| Compound | Case | Functional | Remark | Result |
|---|---|---|---|---|
| XeF2 adsorbed on TiN(111) with a full monolayer of NH at the next N lattice sites | coverage 1.08 per nm², reacted: split into Xe (unbound) and 2 × F (on Ti), 2 Xe-F bonds opened | rev-vdW-DF2 | an idealized termination | shortest bond length between an F atom of the adsorbate and an Ti atom of the surface 1.85 Å |
| MoF6/hydroxylated anatase TiO2(001), terminal OH density 4.7 nm⁻² | adsorbed without dissociation, 0.78/nm² | r²SCAN+rVV10 | the real surface's reconstruction is left out; at best metastable, as a reacted form is lower in r2SCAN+rVV10 | shortest bond length between an F atom of the adsorbate and an Ti atom of the surface 2.03 Å; shortest bond length between an Mo atom of the adsorbate and an O atom of the surface 1.87 Å; shortest donor-H-to-acceptor distance in O-H···F hydrogen bonds from the surface 1.95 Å; largest change in Mo-F bond length on adsorption 0.233 Å |
| SiF4 adsorbed on the clean C54 TiSi2(001) surface | adsorbed without dissociation, 0.64/nm² | optB88-vdW | the thin slab distorts; the surface is metastable, as it has a lower form; a bond of the surface opens | shortest bond length between an F atom of the adsorbate and an Ti atom of the surface 2.03 Å |